According to rev-vdW-DF2, cubic GaSb (uniaxially strained by +3% along [111]) has a V/N of 31 A^3/atom.
According to PBE, Al₂La₂I (P6₃/mmc, hexagonal) has a density of states within about 0.2 eV of the Fermi energy of 0.434 states/eV per atom.
According to PBEsol, a two-dimensional (2D) nanosheet of SnZrSe₃Te (in-plane ε_xx = ε_yy = +3%) (remark: without LO-TO splitting) has a maximum zone-center phonon frequency (no LO-TO splitting) of 238 1/cm.
At the LAK level, ScLiN₂I₂ (P2₁/c, monoclinic) shows a density of states within about 0.4 eV of the Fermi energy of 0.320 states/eV per atom.